1. a-InGaZnO₄ (cooling rate 270 K/ps), Ga atom (bonded to 4 O; 2.32 Å from the defect) at interstitial H (charge +1; as a hydroxyl; nearest metals Ga at 2.3 Å, Zn at 2.5 Å, Zn at 2.6 Å, Ga at 2.6 Å and Zn at 2.8 Å): r2SCAN (remark: such values missed their lab check; a learned potential made the glass; includes a lasting rearrangement of the glass) ⁷¹Ga quadrupolar coupling constant C_Q 12.9 MHz, electric-field-gradient (EFG) asymmetry η 0.80